Simulation summary

1. γ-PdCl₂: PBEsol+DMFT calculated band gap Eg 0.83 eV